According to PBEsol, the WMoB₂ (100) surface in No. 119 (t_film = 6.2 Å) has a surface energy of 4.01 J/m².

According to r2SCAN, the TiPtSi (010) surface in No. 62 (t_film = 3.8 Å) has a surface energy of 2.24 J/m².

At the PET-OMAD-S (machine-learned potential) level, the Hg₄CdSeTe₄ (112̄0) surface in No. 160 (t_film = 6.8 Å) shows a surface energy of 0.19 J/m².

According to PBEsol, the FeNiB (010) surface in No. 46 (t_film = 7.5 Å) has a surface energy of 3.21 J/m².

At the PBE level, the Mo₃TlTe₃ (0001) surface in No. 176 (t_film = 6.9 Å) shows a surface energy of 0.70 J/m².

According to SevenNet-l3i5 (machine-learned potential), the (10-10) surface of wurtzite InSb in P63mc (12.2 Å film) has a surface energy of 0.27 J/m².

According to PBE, the CdAl (101̄0) surface in No. 166 (t_film = 6.0 Å) (remark: doubtful: it includes the strain energy of another functional's geometry) has a surface energy of 0.51 J/m².

At the PBE level, the HfMoAs₄ (010) surface in No. 8 (t_film = 10.1 Å) (remark: doubtful: it includes the strain energy of another functional's geometry) shows a surface energy of 1.39 J/m².